First-principles data

Within DFT (r2SCAN), Ta2Pd9Te [P4/mmm] is found to have a reflectance (450 nm) of 55 %, a reflectance (550 nm) of 59 %, a reflectance (633 nm) of 58 % and a reflectance (650 nm) of 59 %.
Within DFT (r2SCAN), ZrOsGe [P-62m] is found to have a reflectance (450 nm) of 53 %, a reflectance (550 nm) of 50 %, a reflectance (633 nm) of 47 % and a reflectance (650 nm) of 45 %.
Cu2AgAu [Cm] was studied in DFT (r2SCAN), where its reflectance (450 nm) equals 55 %, its reflectance (550 nm) equals 66 %, its reflectance (633 nm) equals 75 % and its reflectance (650 nm) equals 78 %.
Within DFT (r2SCAN), CrRu2Ir [#123] is found to have a reflectance (450 nm) of 67 %, a reflectance (550 nm) of 66 %, a reflectance (633 nm) of 65 % and a reflectance (650 nm) of 65 %.
PdPt6Zn2 [#12] was studied in DFT (r2SCAN), where its reflectance (450 nm) equals 58 %, its reflectance (550 nm) equals 63 %, its reflectance (633 nm) equals 67 % and its reflectance (650 nm) equals 68 %.
Ag6Zn5Sn [#10] was studied in DFT (r2SCAN), where its reflectance (450 nm) equals 71 %, its reflectance (550 nm) equals 74 %, its reflectance (633 nm) equals 78 % and its reflectance (650 nm) equals 78 %.
Ca3Ir2Si3 [#63] was studied in DFT (r2SCAN), where its reflectance (450 nm) equals 43 %, its reflectance (550 nm) equals 45 %, its reflectance (633 nm) equals 43 % and its reflectance (650 nm) equals 44 %.
Within DFT (r2SCAN), SrCaMg [#129] is found to have a reflectance (450 nm) of 70 %, a reflectance (550 nm) of 80 %, a reflectance (633 nm) of 80 % and a reflectance (650 nm) of 79 %.
Zr5Ru4In [#123] was studied in DFT (r2SCAN), where its reflectance (450 nm) equals 49 %, its reflectance (550 nm) equals 52 %, its reflectance (633 nm) equals 56 % and its reflectance (650 nm) equals 56 %.
Within DFT (r2SCAN), CaAlSi2 [#164] is found to have a reflectance (450 nm) of 46 %, a reflectance (550 nm) of 42 %, a reflectance (633 nm) of 42 % and a reflectance (650 nm) of 41 %.
Within r2SCAN+rVV10, La2GaAs [#63] is found to have a reflectance (450 nm) of 38 %, a reflectance (550 nm) of 41 %, a reflectance (633 nm) of 40 % and a reflectance (650 nm) of 40 %.
Within DFT (r2SCAN), PdAg2Al6 [Immm] is found to have a reflectance (450 nm) of 51 %, a reflectance (550 nm) of 31 %, a reflectance (633 nm) of 66 % and a reflectance (650 nm) of 72 %.
Within DFT (r2SCAN), YPd3Zn2 [#194] is found to have a reflectance (450 nm) of 40 %, a reflectance (550 nm) of 50 %, a reflectance (633 nm) of 54 % and a reflectance (650 nm) of 60 %.
Ba3Cu2Ag4 [C2/m] was studied in DFT (r2SCAN), where its reflectance (450 nm) equals 49 %, its reflectance (550 nm) equals 55 %, its reflectance (633 nm) equals 57 % and its reflectance (650 nm) equals 58 %.
Within DFT (r2SCAN), BaIr2Al9 [#191] is found to have a reflectance (450 nm) of 58 %, a reflectance (550 nm) of 60 %, a reflectance (633 nm) of 55 % and a reflectance (650 nm) of 54 %.
Y2NiSb2 [#194] was studied in DFT (r2SCAN), where its reflectance (450 nm) equals 41 %, its reflectance (550 nm) equals 41 %, its reflectance (633 nm) equals 44 % and its reflectance (650 nm) equals 43 %.
Within DFT (r2SCAN), Hf2PdPt5 [#55] is found to have a reflectance (450 nm) of 59 %, a reflectance (550 nm) of 56 %, a reflectance (633 nm) of 60 % and a reflectance (650 nm) of 60 %.
Pt3Bi2Se2 [I213] was studied in DFT (r2SCAN), where its reflectance (450 nm) equals 46 %, its reflectance (550 nm) equals 51 %, its reflectance (633 nm) equals 49 % and its reflectance (650 nm) equals 49 %.
Mg2Ir3Sn [#166] was studied in DFT (r2SCAN), where its reflectance (450 nm) equals 59 %, its reflectance (550 nm) equals 61 %, its reflectance (633 nm) equals 61 % and its reflectance (650 nm) equals 61 %.
Within DFT (r2SCAN), LaPtAuSn2 [#11] is found to have a reflectance (450 nm) of 46 %, a reflectance (550 nm) of 50 %, a reflectance (633 nm) of 49 % and a reflectance (650 nm) of 50 %.
Within DFT (r2SCAN), La2TiIr3Si4 [#115] is found to have a reflectance (450 nm) of 46 %, a reflectance (550 nm) of 46 %, a reflectance (633 nm) of 49 % and a reflectance (650 nm) of 51 %.
Within DFT (r2SCAN), Cu2Ag3Au4 [#12] is found to have a reflectance (450 nm) of 51 %, a reflectance (550 nm) of 68 %, a reflectance (633 nm) of 85 % and a reflectance (650 nm) of 88 %.
ordered IrGa0.75Al0.25 [#123] was studied in DFT (r2SCAN), where its reflectance (450 nm) equals 43 %, its reflectance (550 nm) equals 45 %, its reflectance (633 nm) equals 48 % and its reflectance (650 nm) equals 49 %.
Within DFT (r2SCAN), La2IrGa7 [#115] is found to have a reflectance (450 nm) of 55 %, a reflectance (550 nm) of 63 %, a reflectance (633 nm) of 65 % and a reflectance (650 nm) of 64 %.